β-Si3N4(0001) with 6.0 OH/nm² and 6.0 NH/nm², bis(ethylcyclopentadienyl)ruthenium adsorbed, 1.50 nm² cell
functional: rev-vdW-DF2//r2SCAN+rVV10
remark: not checked against measurements; the slab has a lower form
molecular adsorption energy (negative if bound): -0.77 eV

surface-bound SiBr2I2 on silicon-terminated tetragonal WSi2(112)
functional: r2SCAN+rVV10//rev-vdW-DF2
remark: the same calculation in rev-vdW-DF2 missed its lab check on binding energies; an adsorbate has partly split; a pose with a barely broken bond is lower; some starts fell apart, so it may be short-lived
harmonic ΔG_ads at 200 °C, 10 Pa: 0.18 eV
harmonic ΔG_ads at 300 °C, 10 Pa: 0.44 eV
harmonic ΔG_ads at 400 °C, 10 Pa: 0.69 eV

monoclinic HfO2 of space group P21/c doped with Gd (6.25% of cation sites) and Ti (3.12% of cation sites), compensated by vacancies on 1.56% of O sites, stress-free, one quasi-random Hf29Gd2TiO63 cell
functional: LDA
remark: not checked against measurements
ΔE vs. Pca2_1: -41.7 meV per formula unit

monoclinic HfO2 in P21/c, Sn on Hf's site next to interstitial N, charge -1, at a 3-fold site of O, C1 symmetry, local vibrational mode: the only one, mainly a stretch of O-N
functional: HSE06 at r2SCAN's lattice
remark: its lab check passed, but had no case like this
harmonic vibrational frequency: 1030 cm-1

3R-like MoSi2N4 homobilayer with the stacking sequence AbBcBbA BcCaCcB, sites lettered from the bottom, anions in capitals, doped by two symmetric gates, carriers at 300 K, atoms held fixed, steps are vacuum above minus below, each extrapolated to the plane midway between the outermost atoms
functional: rev-vdW-DF2
remark: the same calculation in r2SCAN+rVV10 missed its lab check
potential step ΔV at 3×10¹³ cm⁻² hole doping: 14.1 mV
potential step ΔV at 1×10¹³ cm⁻² hole doping: 42.5 mV
potential step ΔV at 0.3×10¹³ cm⁻² hole doping: 91.9 mV
electrostatic potential step without doping: 135.6 mV
potential step at an electron density of 0.3×10¹³ cm⁻²: 82.0 mV
potential step at an electron density of 1×10¹³ cm⁻²: 37.2 mV

CO adsorbed on dehydrated a-SiO2 with strained, exposed Si sites and a free OH density of 1.4 nm⁻², coverage 0.69 per nm², intact
functional: ωB97M-V//r2SCAN+rVV10
remark: the same calculation in r2SCAN+rVV10 missed its lab check; one small patch, and a learned potential made the glass; the surface is metastable, as it has a lower form; at best metastable, as a reacted form is lower in r2SCAN+rVV10
adsorption energy, defined as E(adsorbate/surface) − E(surface) − E(free adsorbate): -0.25 eV

Cu(111) (clean surface), reaction HfCp(NMe2)3 → Hf(C5H5)(NMe2)2* + NMe2* (HfCp(NMe2)3 = (cyclopentadienyl)tris(dimethylamido)hafnium) at a full inhibitor layer of acetylacetone (enol) (bound by Hacac → C5H7O2* + ½ H2; 2.7 per nm²), less one molecule per cell,, 1.48 nm² cell, gas at 10 Pa
functional: transition-state theory on rev-vdW-DF2//r2SCAN+rVV10
remark: not checked against measurements; an unconfirmed saddle; the inhibitors move aside, over an unknown barrier; with estimated vibrations
log10 of the surface reaction rate constant relative to the adsorbed state, k in s⁻¹, T = 250 °C: -3.9

B1-phase Al0.75Sc0.25N with Ca occupying 2.08% and Hf occupying 2.08% of cation sites, stress-free, one quasi-random Al34Sc12HfCaN48 cell
functional: r2SCAN
remark: the same calculation in r2SCAN+rVV10 missed its lab check
energy referenced to the wurtzite polymorph: 207.6 meV per formula unit